Calculated properties

formula, system, functional, remark, isotropic component of the ¹⁷⁷Hf hyperfine tensor [MHz], ¹⁷⁷Hf anisotropic hyperfine parameter b (A∥ = a + 2b) [MHz]
ferroelectric orthorhombic hafnia, "nitrogen dopant on an oxygen site (N_O), charge +2, spin 1/2, on the O site with 3 Hf at a mean 2.10 Å, about C1 symmetry, nucleus: Hf with 7 O at 2.03 to 2.42 Å, 3.22 Å from the atom with the most spin", DFT-HSE06, the electron may be partly the host's own; the isotropic part lacks core polarization, 18.3, 2.07